Cu₂InGaO₄ [Imm2] | SevenNet-0 (machine-learned potential) | formation energy per atom: -1.24 eV atom⁻¹
chalcopyrite CuAlTe₂ | PBE | calculated band gap E_g: 1.03 eV; vs experiment: band gap = 2.06 eV (chalcopyrite, 300 K)